Simulation summary

LDA gives the tetragonal NiPtGeSi(110) surface (P4mm, no. 99) (9.4 Å film) (remark: doubtful: it includes the strain energy of another functional's geometry) a surface energy of 1.11 J/m².

PBE gives the beta-mercury sulfide(110) surface (18.7 Å film) a surface energy of 0.18 J/m².

r2SCAN+rVV10 gives a (110) slab of InSb (indium antimonide) (7.0 Å film) (remark: doubtful: it includes the strain energy of another functional's geometry) a surface energy of 0.56 J/m².

PET-OMat-S (machine-learned potential) predicts that the rhombohedral ordered Ga$_{0.5}$Al$_{0.5}$N(11-20) surface (R3m, no. 160) (9.5 Å film) has a surface energy of 1.99 J/m².